RuAsSe (space group P21), (001) surface, 8.5 Å film by DFT-PBEsol → work function 4.89 eV
Hf2Se3 (space group P-31c), neutral Hf vacancy (site 2 of 3), 40-atom cell by DFT-r2SCAN → density of states within about 0.4 eV of the Fermi level 0.375 states/eV per atom
YCoGe2(0 0 1) surface (space group Cmcm), film 4.1 angstroms in thickness by DFT-PBEsol → surface energy 1.36 J/m²
PtPdTe3Se (space group P3m1) by DFT-r2SCAN (remark: doubtful: it includes the strain energy of another functional's geometry) → formation energy -0.38 eV per atom
TiNbCN(1 1 0) surface (space group I41md), film 7.7 angstroms in thickness by DFT-r2SCAN → mean distance to the nearest neighbour 2.060 Å, distance between the film's outermost nuclei 6.234 Å, shortest distance between two atoms 2.004 Å
Sr2AgCu3P4 (space group C222), manganese-for-copper substitution (5-fold site), 1/9 substitution by DFT-HSE06 → density of states within about 0.4 eV of the Fermi level 0.241 states/eV per atom
Al3GaSe6 (space group Cm) by PBEsol+D3(BJ) (remark: doubtful: it includes the strain energy of another functional's geometry) → energy of mixing from Ga2Se3 and Al2Se3 in the I41md structure 1.369 meV/atom
Hf2Ti3Rh (space group R-3m), neutral titanium-on-hafnium antisite, simulation box of 24 atoms by DFT-r2SCAN → density of states within about 0.4 eV of the Fermi level 1.208 states/eV per atom